DFT results

- Cd₄F₁₂Na₃ (space group Im3̄, cubic): r2SCAN reflectance at 450 nm 1 %, reflectance at 550 nm 0.0 %, reflectance at 633 nm 3 %, reflectance at 650 nm 5 %
- AuMg₃Zn₂ (space group Cmmm, orthorhombic): r2SCAN reflectance at 450 nm 81 %, reflectance at 550 nm 89 %, reflectance at 633 nm 89 %, reflectance at 650 nm 89 %
- TeZr₂ (space group C2/m, monoclinic): r2SCAN reflectance at 450 nm 52 %, reflectance at 550 nm 54 %, reflectance at 633 nm 52 %, reflectance at 650 nm 52 %
- Sc4ZrRu (space group P4/mmm): r2SCAN reflectance at 450 nm 48 %, reflectance at 550 nm 45 %, reflectance at 633 nm 50 %, reflectance at 650 nm 52 %
- AuLa₂Rh₂ (space group P4/mbm, tetragonal): r2SCAN reflectance at 450 nm 52 %, reflectance at 550 nm 55 %, reflectance at 633 nm 58 %, reflectance at 650 nm 57 %
- Ba2RhBiN (space group P4/mmm): r2SCAN+rVV10 reflectance at 450 nm 37 %, reflectance at 550 nm 46 %, reflectance at 633 nm 46 %, reflectance at 650 nm 46 %
- PPt₃Y₂ (space group Fmmm, orthorhombic): r2SCAN reflectance at 450 nm 46 %, reflectance at 550 nm 52 %, reflectance at 633 nm 56 %, reflectance at 650 nm 56 %
- Ga₄MgNi (space group Cmcm, orthorhombic): r2SCAN reflectance at 450 nm 68 %, reflectance at 550 nm 71 %, reflectance at 633 nm 70 %, reflectance at 650 nm 70 %
- Nb4GaGeC2 (space group P-6m2): r2SCAN reflectance at 450 nm 51 %, reflectance at 550 nm 47 %, reflectance at 633 nm 49 %, reflectance at 650 nm 50 %
- Pd₄Sb₄Sr₃ (space group Immm, orthorhombic): r2SCAN+rVV10 reflectance at 450 nm 33 %, reflectance at 550 nm 38 %, reflectance at 633 nm 47 %, reflectance at 650 nm 48 %
- AsLaOTa (space group P4/nmm, tetragonal): r2SCAN reflectance at 450 nm 42 %, reflectance at 550 nm 35 %, reflectance at 633 nm 34 %, reflectance at 650 nm 34 %
- Sc4TiN5 (space group I4/mmm): r2SCAN reflectance at 450 nm 30 %, reflectance at 550 nm 28 %, reflectance at 633 nm 20 %, reflectance at 650 nm 19 %
- Hf₄Rh₅Sc (space group P4/mmm, tetragonal): r2SCAN reflectance at 450 nm 30 %, reflectance at 550 nm 31 %, reflectance at 633 nm 52 %, reflectance at 650 nm 55 %
- Ba₃Bi₄Zn₂ (space group C2/m, monoclinic): r2SCAN+rVV10 reflectance at 450 nm 49 %, reflectance at 550 nm 48 %, reflectance at 633 nm 41 %, reflectance at 650 nm 40 %
- Ga₂Mg₆Zn (space group Immm, orthorhombic): r2SCAN reflectance at 450 nm 71 %, reflectance at 550 nm 53 %, reflectance at 633 nm 21 %, reflectance at 650 nm 24 %
- AuMg₂Pd₉ (space group P4/mmm, tetragonal): r2SCAN reflectance at 450 nm 60 %, reflectance at 550 nm 62 %, reflectance at 633 nm 64 %, reflectance at 650 nm 66 %
- B₂Mo₂Ru₅Si (space group P4/mbm, tetragonal): r2SCAN reflectance at 450 nm 54 %, reflectance at 550 nm 55 %, reflectance at 633 nm 59 %, reflectance at 650 nm 60 %
- Ti5MoFe4 (space group P4/mmm): r2SCAN reflectance at 450 nm 59 %, reflectance at 550 nm 59 %, reflectance at 633 nm 60 %, reflectance at 650 nm 59 %
- NiO₆RuSr₂ (space group Fm3̄m, cubic): r2SCAN+U reflectance at 450 nm 41 %, reflectance at 550 nm 37 %, reflectance at 633 nm 30 %, reflectance at 650 nm 29 %
- KNa2Hg4 (space group I4/mmm): r2SCAN reflectance at 450 nm 36 %, reflectance at 550 nm 15 %, reflectance at 633 nm 54 %, reflectance at 650 nm 57 %
- Ga₂PdPt₃ (space group Pmc2₁, orthorhombic): r2SCAN reflectance at 450 nm 51 %, reflectance at 550 nm 58 %, reflectance at 633 nm 62 %, reflectance at 650 nm 62 %
- SeY₂Zn (space group R3̄m, rhombohedral): r2SCAN reflectance at 450 nm 33 %, reflectance at 550 nm 41 %, reflectance at 633 nm 48 %, reflectance at 650 nm 48 %
- CuPdPt₆ (space group Fm3̄m, cubic): r2SCAN reflectance at 450 nm 70 %, reflectance at 550 nm 76 %, reflectance at 633 nm 77 %, reflectance at 650 nm 77 %
- Au₂InMgSr (space group I4̄m2, tetragonal): r2SCAN reflectance at 450 nm 54 %, reflectance at 550 nm 69 %, reflectance at 633 nm 79 %, reflectance at 650 nm 79 %
- SrYPt2Zn2 (space group P-3m1): r2SCAN reflectance at 450 nm 44 %, reflectance at 550 nm 59 %, reflectance at 633 nm 60 %, reflectance at 650 nm 59 %
- Al₂Ge₃Sr₃ (space group Cmcm, orthorhombic): r2SCAN reflectance at 450 nm 51 %, reflectance at 550 nm 47 %, reflectance at 633 nm 43 %, reflectance at 650 nm 43 %
- Al₁₇Zn₁₂ (space group I4̄3m, cubic): r2SCAN reflectance at 450 nm 90 %, reflectance at 550 nm 90 %, reflectance at 633 nm 89 %, reflectance at 650 nm 89 %
- Sr2Au3Al4Si (space group P-4m2): r2SCAN reflectance at 450 nm 53 %, reflectance at 550 nm 53 %, reflectance at 633 nm 60 %, reflectance at 650 nm 60 %
- AsPTiZr (space group P6̄m2, hexagonal): r2SCAN reflectance at 450 nm 45 %, reflectance at 550 nm 48 %, reflectance at 633 nm 51 %, reflectance at 650 nm 50 %
- LaMg₅Rh₂ (space group Immm, orthorhombic): r2SCAN reflectance at 450 nm 54 %, reflectance at 550 nm 60 %, reflectance at 633 nm 67 %, reflectance at 650 nm 69 %
- Au₃Ca₂In₄Si₂ (space group Cmmm, orthorhombic): r2SCAN reflectance at 450 nm 58 %, reflectance at 550 nm 54 %, reflectance at 633 nm 56 %, reflectance at 650 nm 57 %
- CoMg₂Sc (space group P4mm, tetragonal): r2SCAN reflectance at 450 nm 54 %, reflectance at 550 nm 52 %, reflectance at 633 nm 50 %, reflectance at 650 nm 51 %